Computed values

Within r2SCAN on HSE06 geometries, Ga on Sn's site next to Nb on Sn's site in rutile SnO2 (P42/mnm) (charge +1, spin 1/2, about Cs symmetry, nucleus: O with 1 Ga at 1.96 Å and 2 Sn at 2.09 to 2.10 Å, 2.78 Å from the atom with the most spin, mean of 2 alike) (remark: in a test radical the isotropic part was over 25% off the all-electron value) is found to have an isotropic hyperfine interaction with the oxygen-17 nucleus of -5.77 MHz and a uniaxial hyperfine constant b of the oxygen-17 nucleus (A∥ = a + 2b) of -8.12 MHz. The La–Y complex (La$_\text{Hf}$–Y$_\text{Hf}$) in zircon-type hafnium silicate (charge 0, spin 1, about C1 symmetry, nucleus: O with 1 Si at 1.65 Å and 1 Hf at 2.09 Å, with the most spin) was studied in r2SCAN on HSE06 geometries (remark: the defect's images may have set the spin's place; in a test radical the isotropic part was over 25% off the all-electron value), where its isotropic hyperfine interaction with the oxygen-17 nucleus equals -38.8 MHz and its uniaxial hyperfine constant b of the oxygen-17 nucleus (A∥ = a + 2b) equals -40.7 MHz. Within DFT-HSE06, the Al–F complex (Al$_\text{Ti}$–F$_\text{O}$) in rutile (titanium dioxide) (charge +1, spin 1/2, about C1 symmetry, nucleus: O with 3 Ti at 1.93 to 1.98 Å, 2.74 Å from the atom with the most spin, mean of 2 alike) is found to have an isotropic hyperfine interaction with the oxygen-17 nucleus of -3.12 MHz, a uniaxial hyperfine constant b of the oxygen-17 nucleus (A∥ = a + 2b) of -3.25 MHz, a ¹⁷O quadrupole coupling constant of 1.64 MHz, an EFG asymmetry parameter η of 0.84, a N↑ − N↓ in the atom's Voronoi cell of 0.017 electrons and a PAW-sphere s spin population of the atom of 0.001 electrons. Within PBEsol on HSE06 geometries, the Lu–Ti complex (Lu$_\text{Hf}$–Ti$_\text{Hf}$) in monoclinic hafnium oxide (charge +2, spin 3/2, about C1 symmetry, nucleus: O with 1 Ti at 2.12 Å and 2 Hf at 2.24 to 2.29 Å, with the most spin) is found to have an isotropic hyperfine interaction with the oxygen-17 nucleus of -8.02 MHz, a uniaxial hyperfine constant b of the oxygen-17 nucleus (A∥ = a + 2b) of -29.0 MHz, a ¹⁷O quadrupole coupling constant of -8.81 MHz and a N↑ − N↓ in the atom's Voronoi cell of 0.615 electrons. A substitutional Sb impurity at the La site in A-lanthanum oxide (charge +1, spin 1/2, about C3v symmetry, nucleus: O with 5 La at 2.44 to 2.82 Å, 3.21 Å from the atom with the most spin, mean of 3 alike) was studied in PBEsol on HSE06 geometries (remark: this charge is never the stable one), where its isotropic hyperfine interaction with the oxygen-17 nucleus equals -6.33 MHz, its uniaxial hyperfine constant b of the oxygen-17 nucleus (A∥ = a + 2b) equals -5.00 MHz, its ¹⁷O quadrupole coupling constant equals 0.75 MHz and its N↑ − N↓ in the atom's Voronoi cell equals 0.038 electrons. Within DD-PBE0 on HSE06 geometries, the Y–Zr complex (Y$_\text{Al}$–Zr$_\text{Al}$) in alpha-alumina (charge 0, spin 1/2, about C3 symmetry, nucleus: O with 4 Al at 1.86 to 1.99 Å, 3.39 Å from the atom with the most spin, mean of 3 alike) is found to have an isotropic hyperfine interaction with the oxygen-17 nucleus of -2.33 MHz, a uniaxial hyperfine constant b of the oxygen-17 nucleus (A∥ = a + 2b) of -0.54 MHz, a ¹⁷O quadrupole coupling constant of 2.22 MHz and a N↑ − N↓ in the atom's Voronoi cell of 0.008 electrons. The N–Si complex (N$_\text{O}$–Si$_\text{Zr}$) in baddeleyite (zirconia) (charge +2, spin 1/2, on the O site with 3 Zr at a mean 2.09 Å, about C1 symmetry, nucleus: O with 1 Si at 1.71 Å and 2 Zr at 2.16 to 2.21 Å, 2.38 Å from the atom with the most spin) was studied in PBEsol on HSE06 geometries, where its isotropic hyperfine interaction with the oxygen-17 nucleus equals -22.3 MHz, its uniaxial hyperfine constant b of the oxygen-17 nucleus (A∥ = a + 2b) equals -7.66 MHz, its ¹⁷O quadrupole coupling constant equals -3.41 MHz and its N↑ − N↓ in the atom's Voronoi cell equals 0.049 electrons. The F–Fe complex (F$_\text{O}$–Fe$_\text{Ga}$) in monoclinic gallium oxide (charge 0, spin 2, on the O site with 3 Ga at a mean 1.91 Å and the Ga site with 6 O at a mean 2.00 Å, about C1 symmetry, nucleus: O with 2 Ga at 1.81 to 1.82 Å and 1 Fe at 1.98 Å, 1.98 Å from the atom with the most spin) was studied in PBEsol on HSE06 geometries, where its isotropic hyperfine interaction with the oxygen-17 nucleus equals -14.1 MHz, its uniaxial hyperfine constant b of the oxygen-17 nucleus (A∥ = a + 2b) equals -1.01 MHz, its ¹⁷O quadrupole coupling constant equals 5.72 MHz and its N↑ − N↓ in the atom's Voronoi cell equals 0.095 electrons.